CsH2N [P21/m] | HSE12s | computed band-gap energy: 3.30 eV
Sr₄Mg₃Al [P4/mmm, no. 123] | HSE06 | computed band-gap energy: 0.00 eV
CoNi₂Sn₄ [C2/m, no. 12], (001) face, 15.0 Å slab | HSE06 | computed band-gap energy: 0.00 eV
Rb₂PBr₅ [I4mm, no. 107], (100) face, 7.7 Å slab | WC | computed band-gap energy: 2.76 eV
NaInSe₂ [R3̄m, no. 166] | LDA | computed band-gap energy: 0.90 eV
Ca5PdAg4 [P4/mmm], (101) surface, 14.1 Å film | PBEsol | computed band-gap energy: 0.00 eV
Y₂ScIn₃Se₆ [C2/m, no. 12] | HISS | computed band-gap energy: 1.12 eV
Fe₂CoPdNi₂ [C2/m, no. 12], (100) face, 15.1 Å slab | PBEsol | computed band-gap energy: 0.00 eV
Sc₂HfPd₃Ge₃ [Amm2, no. 38], (010) face, 17.4 Å slab | rev-vdW-DF2 | computed band-gap energy: 0.00 eV
Pt2Al3 [C2/m] | HISS | computed band-gap energy: 0.00 eV
TaNi5 [Cmmm], (100) surface, 3.6 Å film | HSE06 | computed band-gap energy: 0.00 eV
platinum silicide, thin film exposing the (101) face, ~8 Å thick | r2SCAN | computed band-gap energy: 0.00 eV
HgZn₄SeTe₄ [R3m, no. 160], (112̄0) face, 6.4 Å slab | HSE06 | computed band-gap energy: 2.27 eV
Mg₂Cd₃Se₂Te₃ [Imm2, no. 44] | HSE06 | computed band-gap energy: 1.89 eV
half-Heusler NaCdAs, (110) face, 13.8 Å slab | HISS | computed band-gap energy: 0.89 eV
HgZnO2 [I-42d], (110) surface, 8.8 Å film | HSE06 | computed band-gap energy: 2.63 eV
HfTi₂ZrO [P4/mmm, no. 123] | HSE12s | computed band-gap energy: 0.00 eV
BaZn2Sb2 [P-3m1], (11-20) surface, 4.5 Å film | r2SCAN | computed band-gap energy: 1.32 eV
Ta₂NbAsP₂ [Amm2, no. 38] | OFR2 | computed band-gap energy: 0.00 eV
Mg₃Zn₂In, thin film exposing the (110) face, about 9 Å thick, orientation given in the ordered crystal's axes, with silver in place of the outermost magnesium | r2SCAN | computed band-gap energy: 0.00 eV
Cd₄ZnSe₅ [R3m, no. 160], (112̄0) face, 4.2 Å slab | PBEsol | computed band-gap energy: 1.97 eV
NbRh₂Al₃, thin film exposing the (110) face, about 8 Å thick, orientation given in the ordered crystal's axes, with copper in place of the outermost aluminum | HSE06 | computed band-gap energy: 0.00 eV
Cu₂CdGeS₃Te [Cm, no. 8], (010) face, 4.0 Å slab | r2SCAN | computed band-gap energy: 1.65 eV
Ta₈Sn [I4/mmm, no. 139], (100) face, 19.6 Å slab | r2SCAN | computed band-gap energy: 0.00 eV